α-cristobalite SiO2(101) surface with 4.9 single silanol groups per nm², band of the O-H stretch of hydrogen-bonded OH bonded to Si (one mode per cell) at the reacting site before the step O-HfCl(OH)2* + H2O → O-Hf(OH)3* + HCl (earlier: HfCl4 binds at O-H and loses Cl as HCl, then H2O replaces the grafted group's Cl with OH, releasing HCl (twice)), cell covering 1.6 square nanometres / rev-vdW-DF2 / mean length of the stretching bonds: 0.993 Å